diamond cubic elemental silicon, tin–hydrogen complex (Sn_Si–H_i), charge 0, spin 1/2, about C3v symmetry, nucleus: Si with 4 Si at 2.34 to 2.37 Å and 1 H at 2.49 Å, 5.85 Å from the atom with the most spin, mean of 3 alike; DFT-HSE06 (remark: this charge is never the stable one; sensitive to the k-mesh; the isotropic part lacks core polarization); ²⁹Si isotropic hf coupling (A_xx + A_yy + A_zz)/3: -1.01 MHz; axial spin-dipolar term b of the ²⁹Si A-tensor (A∥ = a_iso + 2b): -2.97 MHz
otherwise H-terminated Ge(001)-2×1 with −1.5% in-plane strain, reaction Cl* + H* → HCl(g) (recombinative desorption; both atoms leave one Ge atom) with both atoms from the first of two neighbouring top atoms that aren't dimerised (GeH-Cl and GeH-H), 2.48 nm² supercell; r2SCAN+rVV10; zero-point correction to the activation barrier: -0.10 eV; zero-point vibrational contribution to the energy of reaction to the separated products: -0.06 eV
amorphous InGaZnO4, O atom (bonded to 1 In, 1 Ga and 2 Zn; 2.94 Å from the defect) at an O vacancy (charge 0; the missing O was bonded to 1 In and 3 Zn; nearest metals Zn at 1.6 Å, Zn at 1.8 Å, In at 1.9 Å, Zn at 2.5 Å and Ga at 3.3 Å); DFT-r2SCAN (remark: such values missed their lab check; a learned potential made the glass); ¹⁷O quadrupolar coupling constant C_Q: 3.20 MHz; asymmetry parameter of the nuclear quadrupole interaction: 0.58
Si_3≡C• defect near the interface of SiO2 on the polar faces of 4H-SiC, 0.8 Å into the 4H-SiC from interface 2, the C face, (000-1), of 4H-SiC against SiO2, total charge +1, reaction: C-H + H in a bond of the channel → bare C + H2; DFT-HSE06 (remark: one path at one site in one model; an end point may not be fully relaxed; the path dips below its start; this method missed its lab check); reaction energy (negative = exothermic): 1.69 eV
the gas-phase reaction In(NEtMe)3 → In(NEtMe)2 + NEtMe; PBE0-D3(BJ) (remark: not checked against measurements); ΔH_diss(298 K) of the bond: 208.7 kJ/mol; reaction entropy at 298 K and 1 bar: 204 J/(mol K)
Ru_Rh at the Σ5 (310)[001] STGB of CsCl-type RhAl, on the Rh site under the strongest compression, 1 solute/0.84 nm²; DFT-r2SCAN (remark: not checked against measurements); energy of the segregated solute minus that of the solute on a substitutional site in bulk RhAl: 0.16 eV
gallium mononitride in P6_3mc, As substituting for N at an a-type threading edge dislocation (TED), Burgers vector 1/3⟨11-20⟩, line along [0001], glide plane (1-100), core structure: 5/7 ring, one defect per 10.4 Å of line; HSE06 on r2SCAN geometries (remark: not checked against measurements); lowest-formation-energy charge state in the dislocation core, E_F − E_V = 51% of E_g: 2 e; ground-state charge of the defect in bulk material away from the dislocation, Fermi level 51% of the gap above the valence band edge: 0.00 e; (+2/+1) transition level above the bulk valence band maximum for the defect at the dislocation core: 1.80 eV; (+1/0) transition level above the bulk valence band maximum for the defect at the dislocation core: 2.00 eV; (+1/0) transition level above the bulk valence band maximum for the defect in bulk material: 0.36 eV
zircon-type hafnium(IV) silicate, hydrogen interstitial, spin magnetic moments of 0 and 1 μB in charge states +1 and 0, respectively; DFT-HSE06 (remark: one charge is never the lowest (negative U); such energies were too low in their lab check); vertical electron photoionization energy of the defect in charge state 0: 5.79 eV; vertical photoluminescence energy for hole capture at charge 0: 1.45 eV
zinc-blende Si0.5Ge0.5, migration of the gold interstitial, an ordered alloy, path: the lowest for long-range travel, charge +1; DFT-PBEsol (remark: a rival form or path lies close; not checked against measurements); lowest principal component of the activation elastic dipole tensor, transition state minus the orientation average of the ground state (positive if the crystal expands): -2.8 eV; middle principal value of the elastic dipole difference between the transition state and the orientational average of the ground state, positive for expansion: -1.5 eV; maximum eigenvalue of the elastic dipole difference P_saddle − ⟨P_gs⟩, with ⟨ ⟩ the average over orientations (positive = expansive): -0.4 eV
substitutional hydrogen on an oxygen site, H_O, in amorphous indium gallium zinc oxide (In:Ga:Zn = 1:1:4), averaged over sites; r2SCAN + transition-state theory (remark: a learned potential made the glass; not checked against measurements; in r2SCAN it would probably ionise first at some sites); log10 of the hop rate (s⁻¹) for the lowest-barrier jump of metal-bound H to form a hydroxyl, charge state +1, 100 °C: -2.5; log10 of the hop rate (s⁻¹) for the lowest-barrier jump of metal-bound H to form a hydroxyl, charge state +1, 250 °C: 1.9; log10 of the hop rate (s⁻¹) for the lowest-barrier jump of metal-bound H to form a hydroxyl, charge state +1, 400 °C: 4.5
O2_S in free-standing monolayer 1T-ZrS2; r2SCAN+rVV10 + spin-orbit coupling (remark: the same atoms are lower as another defect; such values missed their lab check); transition level (-2/0) above E_v: 1.82 eV; transition level (-2/0) below E_c: -0.32 eV; (0/-2) transition level referenced to vacuum: -4.94 eV; transition level (0/+2) above E_v: -0.32 eV; transition level (0/+2) below E_c: 1.81 eV; (+2/0) transition level referenced to vacuum: -7.07 eV
Si at the Al Σ11 (113) symmetric tilt GB with [1-10] tilt axis (fcc), one Al atom replaced by solute per 0.93 nm² of GB, 2.5 Å from the boundary plane; DFT-r2SCAN (remark: this method missed its lab check); solute segregation energy, referenced to a substitutional site in bulk Al (negative values favour segregation): -0.03 eV
the reaction BCl3* → BCl2* + Cl* on Rh(211); harmonic transition-state theory on RPBE//rev-vdW-DF2; log10 of the forward rate coefficient in s⁻¹ at 200 °C: 12.0; log10 of the forward rate coefficient in s⁻¹ at 300 °C: 12.1; log10 of the forward rate coefficient in s⁻¹ at 400 °C: 12.2; lg(k_rev/s⁻¹) at 300 °C, site-normalised, unit coverages: 6.0; log10 of the fraction of gas-phase collisions with the surface that lead to reaction at 300 °C: 0.0
anatase TiO2 in I41/amd, vacancy of O, charge +2; DFT-r2SCAN; QTAIM charge of a single O atom 4.3 Å away from the defect centre: -1.17 e; q_Bader(O) averaged over 2 atoms 4.9 Å from the defect center: -1.12 e; QTAIM charge of a single Ti atom 5.0 Å away from the defect centre: 2.32 e
gas-phase ligand exchange Al(CH3CH(CH3)O)(CH3)2 + Zn(C2H5)2 → Al(C2H5)(CH3)2 + Zn(CH3CH(CH3)O)(C2H5); ωB97M-V//ωB97X-D3(BJ) (remark: not checked against measurements); 298 K reaction enthalpy: 78.1 kJ/mol; ΔG_rxn (100 °C, 1 bar): 76.9 kJ/mol; ΔG_rxn (200 °C, 1 bar): 76.7 kJ/mol; ΔG_rxn (300 °C, 1 bar): 76.4 kJ/mol; ΔG_rxn (400 °C, 1 bar): 76.1 kJ/mol
4H-SiC in P63mc, F on C's site, 4H polytype, hexagonal (h) C site, charge +1, F relaxed off the site, no free-carrier scattering, averaged over directions; PBEsol (partly with r2SCAN force constants) + T-matrix and Boltzmann transport (remark: the same calculation in r2SCAN missed its lab check on dopants that give free carriers; the defect's scattering is probably a little low; from a small supercell, whose images affect the defect strongly; rough, as an atom is too loosely held to be harmonic); threshold defect concentration (10% decrease in lattice thermal conductivity κ_lat, 300 K): 1.2e+18 cm⁻³; threshold defect concentration (50% decrease in lattice thermal conductivity κ_lat, 300 K): 3e+19 cm⁻³